* SrSc2TiS6 in C2/m: r2SCAN+rVV10 magnetic moment 0.00 μB/atom
* W5AuBi in I4/mmm: r²SCAN magnetic moment 0.00 μB/atom
* orthorhombic Sc3FeC4 in Immm, #71: r²SCAN magnetic moment 0.06 μB/atom
* NaCl-type lanthanum nitride: r²SCAN magnetic moment 0.00 μB/atom
* rhombohedral BiSc3O6 in R-3, #148: r2SCAN+rVV10 magnetic moment 0.00 μB/atom
* tetragonal Hf2W3Tc2Zn in P4/mmm, #123: r²SCAN magnetic moment 0.00 μB/atom
* rhombohedral MnFeIn2O6 in R3m, #160: r2SCAN+U magnetic moment 0.00 μB/atom
* tetragonal WReB2 in I4_1md, #109: r²SCAN magnetic moment 0.00 μB/atom
* monoclinic Fe9O14 in P2_1/c, #14: r2SCAN+U magnetic moment 0.00 μB/atom
* hexagonal Ti4Mn2C5As in P6_3/mmc, #194: GGA-PBEsol magnetic moment 0.00 μB/atom
* orthorhombic Sr2TaP2 in Pnma, #62: r2SCAN+rVV10 magnetic moment 0.00 μB/atom
* monoclinic CaSi2Sb in P2_1, #4: r²SCAN magnetic moment 0.00 μB/atom